Calculated properties

aqueous conversion of [CeF3(H2O)5]⁺ (dodecahedral, singlet) to [CeF3(H2O)4]⁺ (pentagonal bipyramidal, singlet), reaction balanced with liquid water by r²SCAN-D4/SMD//B3LYP-D4 with no outer waters (remark: not checked against measurements) -> standard free energy change ΔG° at 25 °C 3.9 kJ/mol
the aqueous conversion of [Ta(C4H4O5)(OH)3(H2O)] (octahedral, singlet, ligand bound by 1 alcohol O and 1 carboxyl O, protonated at carboxyl O) to [Ta(C4H4O5)(OH)3] (octahedral, singlet, ligand bound by 1 alcohol O and 2 carboxyl O, protonated at carboxyl O), balanced by liquid water; ligand, in any protonation state: L-malate by ωB97M-V/SMD//B3LYP-D4 with 12 explicit outer waters and a learned potential's vibrations (remark: not checked against measurements; unsure by about 10 kJ/mol) -> standard free energy change ΔG° at 25 °C 12.0 kJ/mol
aqueous conversion of [Zn(C4H4O5)(H2O)5] (octahedral, singlet, ligand bound by 1 carboxyl O, protonated at alcohol O) to [Zn(C4H4O5)(H2O)4] (octahedral, singlet, ligand bound by 2 carboxyl O, protonated at alcohol O), balanced by liquid water; ligand, in any protonation state: L-malate by r²SCAN-D4/SMD//B3LYP-D4 with no outer waters (remark: not checked against measurements) -> standard free energy change ΔG° at 25 °C 14.1 kJ/mol
aqueous conversion of [Ru(NH2OH)(OH)(H2O)4]²⁺ (octahedral, doublet, ligand bound by 1 amine N, protonated at O on N) to [Ru(NH2OH)(OH)(H2O)4]²⁺ (octahedral, doublet, ligand bound by 1 O on N, protonated at amine N), ligand, in any protonation state: hydroxylamine by PBE0-D3(BJ)/SMD//B3LYP-D4 with no outer waters (remark: not checked against measurements) -> standard free energy change ΔG° at 25 °C 7.1 kJ/mol
aqueous-phase transformation of octahedral [GaF₃(H₂O)₃] into trigonal bipyramidal [GaF₃(H₂O)₂] (both singlets), reaction balanced with liquid water by LC-ωPBE-D3(BJ)/SMD//B3LYP-D4 with no outer waters (remark: not checked against measurements) -> standard free energy change ΔG° at 25 °C 2.8 kJ/mol
the aqueous conversion of [Cu(C2H5O7P2)(H2O)4]⁻ (distorted square pyramidal, doublet, ligand bound by 1 phosphoryl O, protonated at alcohol O and phosphoryl O) to [Cu(C2H5O7P2)(H2O)2]⁻ (seesaw, doublet, ligand bound by 2 phosphoryl O, protonated at alcohol O and phosphoryl O), balanced by liquid water; ligand, in any protonation state: 1-hydroxyethane-1,1-diphosphonate by ωB97M-V/SMD//B3LYP-D4 with no outer waters (remark: not checked against measurements) -> standard free energy change ΔG° at 25 °C -7.5 kJ/mol
aqueous conversion of [HfF(OH)2(H2O)4]⁺ (pentagonal bipyramidal, singlet) to [HfF(OH)2(H2O)5]⁺ (dodecahedral, singlet), reaction balanced with liquid water by ωB97M-V/SMD//B3LYP-D4 with no outer waters (remark: not checked against measurements) -> standard free energy change ΔG° at 25 °C 20.6 kJ/mol
aqueous conversion of [Zr(OH)(H2O)6]³⁺ (pentagonal bipyramidal, singlet) to [Zr(OH)(H2O)7]³⁺ (dodecahedral, singlet), reaction balanced with liquid water by r²SCAN-D4/SMD//B3LYP-D4 with no outer waters (remark: not checked against measurements) -> standard free energy change ΔG° at 25 °C -8.6 kJ/mol
the aqueous conversion of [Sc(C2O4)(H2O)5]⁺ (capped trigonal prismatic, singlet, ligand bound by 2 carboxyl O) to [Sc(C2O4)(H2O)6]⁺ (square antiprismatic, singlet, ligand bound by 2 carboxyl O), balanced by liquid water; ligand, in any protonation state: oxalate by r²SCAN-D4/SMD//B3LYP-D4 with no outer waters (remark: not checked against measurements) -> standard free energy change ΔG° at 25 °C 8.8 kJ/mol
the aqueous conversion of [Ag(C2H7NO)(H2O)]⁺ (distorted T-shaped, singlet, ligand bound by 1 alcohol OH and 1 amine N, protonated at coordinated alcohol O) to [Ag(C2H7NO)(H2O)2]⁺ (T-shaped, singlet, ligand bound by 1 amine N, protonated at alcohol O), balanced by liquid water; ligand, in any protonation state: ethanolamine by PBE0-D3(BJ)/SMD//B3LYP-D4 with no outer waters (remark: not checked against measurements) -> standard free energy change ΔG° at 25 °C 7.6 kJ/mol
aqueous conversion of [Si(C4H5O6)(OH)3] (tetrahedral, singlet, ligand bound by 1 alcohol O, protonated at alcohol O and carboxyl O ×2) to [Si(C4H4O6)(OH)2] (tetrahedral, singlet, ligand bound by 2 alcohol O, protonated at carboxyl O ×2), balanced by liquid water; ligand, in any protonation state: L-tartrate by PBE0-D3(BJ)/SMD//B3LYP-D4 with no outer waters (remark: not checked against measurements) -> standard free energy change ΔG° at 25 °C 7.9 kJ/mol
aqueous conversion of [Co(C3H4N2)(H2O)5]²⁺ (octahedral, quartet, ligand bound by 1 ring N, protonated at ring N) to [Co(C3H4N2)(H2O)4]²⁺ (trigonal bipyramidal, quartet, ligand bound by 1 ring N, protonated at ring N), balanced by liquid water; ligand, in any protonation state: imidazole by ωB97M-V/SMD//B3LYP-D4 with no outer waters (remark: not checked against measurements) -> standard free energy change ΔG° at 25 °C 22.6 kJ/mol
the aqueous conversion of [Ni(C6H4O2)2(H2O)2]²⁻ (octahedral, triplet, ligand bound by 4 phenolic O) to [Ni(C6H4O2)2]²⁻ (tetrahedral, triplet, ligand bound by 4 phenolic O), balanced by liquid water; ligand, in any protonation state: catecholate by LC-ωPBE-D3(BJ)/SMD//B3LYP-D4 with no outer waters (remark: not checked against measurements) -> standard free energy change ΔG° at 25 °C -13.0 kJ/mol
aqueous conversion of [B(C2O4)(OH)(H2O)] (tetrahedral, singlet, ligand bound by 2 carboxyl O) to [B(C2HO4)(OH)2] (trigonal planar, singlet, ligand bound by 1 carboxyl O, protonated at carboxyl O), balanced by liquid water; ligand, in any protonation state: oxalate by ωB97M-V/SMD//B3LYP-D4 with no outer waters (remark: not checked against measurements) -> standard free energy change ΔG° at 25 °C 11.2 kJ/mol
aqueous conversion of [Ca(HO2)(H2O)6]⁺ (distorted dodecahedral, singlet, ligand bound by 1 O and 1 OH, protonated at coordinated O) to [Ca(HO2)(H2O)7]⁺ (square antiprismatic, singlet, ligand bound by 1 OH, protonated at coordinated O), balanced by liquid water; ligand, in any protonation state: peroxide by PBE0-D3(BJ)/SMD//B3LYP-D4 with no outer waters (remark: not checked against measurements) -> standard free energy change ΔG° at 25 °C 6.3 kJ/mol
aqueous conversion of [Ti(OH)3(H2O)3] (octahedral, doublet) to [Ti(OH)3(H2O)] (tetrahedral, doublet), reaction balanced with liquid water by ωB97M-V/SMD//B3LYP-D4 with no outer waters (remark: not checked against measurements) -> standard free energy change ΔG° at 25 °C 20.3 kJ/mol
aqueous conversion of [Ta(H2NSO3)(OH)4(H2O)] (distorted octahedral, singlet, ligand bound by 1 sulfuryl O) to [Ta(H2NSO3)(OH)4] (octahedral, singlet, ligand bound by 1 amide N and 1 sulfuryl O), balanced by liquid water; ligand, in any protonation state: sulfamate by r²SCAN-D4/SMD//B3LYP-D4 with no outer waters (remark: not checked against measurements) -> standard free energy change ΔG° at 25 °C 18.3 kJ/mol
aqueous conversion of [ZrF(OH)4(H2O)]⁻ (distorted octahedral, singlet) to [ZrF(OH)4]⁻ (trigonal bipyramidal, singlet), reaction balanced with liquid water by ωB97M-V/SMD//B3LYP-D4 with no outer waters (remark: not checked against measurements) -> standard free energy change ΔG° at 25 °C 8.4 kJ/mol
aqueous conversion of [La(HO2)(H2O)7]²⁺ (distorted capped square antiprismatic, singlet, ligand bound by 1 O and 1 OH, protonated at coordinated O) to [La(HO2)(H2O)5]²⁺ (capped trigonal prismatic, singlet, ligand bound by 1 O and 1 OH, protonated at coordinated O), balanced by liquid water; ligand, in any protonation state: peroxide by r²SCAN-D4/SMD//B3LYP-D4 with no outer waters (remark: not checked against measurements) -> standard free energy change ΔG° at 25 °C 10.8 kJ/mol
aqueous conversion of [Al(C6H8N3O2)(H2O)3]²⁺ (octahedral, singlet, ligand bound by 1 amine N, 1 carboxyl O and 1 ring N, protonated at ring N) to [Al(C6H9N3O2)(OH)(H2O)3]²⁺ (octahedral, singlet, ligand bound by 1 carboxyl O and 1 ring N, protonated at amine N and ring N), balanced by liquid water; ligand, in any protonation state: L-histidinate by PBE0-D3(BJ)/SMD//B3LYP-D4 with no outer waters (remark: not checked against measurements) -> standard free energy change ΔG° at 25 °C 17.1 kJ/mol
the aqueous conversion of [HfCl3(OH)(H2O)2] (octahedral, singlet) to [HfCl3(OH)(H2O)3] (pentagonal bipyramidal, singlet), balanced by liquid water by LC-ωPBE-D3(BJ)/SMD//B3LYP-D4 with no outer waters (remark: not checked against measurements) -> standard free energy change ΔG° at 25 °C 19.3 kJ/mol
aqueous conversion of [BiF3(H2O)2] (distorted square pyramidal, singlet) to [BiF3] (trigonal pyramidal, singlet), reaction balanced with liquid water by ωB97M-V/SMD//B3LYP-D4 with no outer waters (remark: not checked against measurements) -> standard free energy change ΔG° at 25 °C 0.2 kJ/mol
aqueous conversion of [Cd(C2H7NO)(H2O)4]²⁺ (octahedral, singlet, ligand bound by 1 alcohol OH and 1 amine N, protonated at coordinated alcohol O) to [Cd(C2H7NO)(H2O)3]²⁺ (trigonal bipyramidal, singlet, ligand bound by 1 alcohol OH and 1 amine N, protonated at coordinated alcohol O), balanced by liquid water; ligand, in any protonation state: ethanolamine by ωB97M-V/SMD//B3LYP-D4 with no outer waters (remark: not checked against measurements) -> standard free energy change ΔG° at 25 °C 10.8 kJ/mol
the aqueous conversion of [Ag(C3H4N2)(H2O)3]⁺ (roughly tetrahedral, singlet, ligand bound by 1 ring N, protonated at ring N) to [Ag(C3H4N2)(H2O)2]⁺ (T-shaped, singlet, ligand bound by 1 ring N, protonated at ring N), balanced by liquid water; ligand, in any protonation state: pyrazole by LC-ωPBE-D3(BJ)/SMD//B3LYP-D4 with no outer waters (remark: not checked against measurements) -> standard free energy change ΔG° at 25 °C -11.0 kJ/mol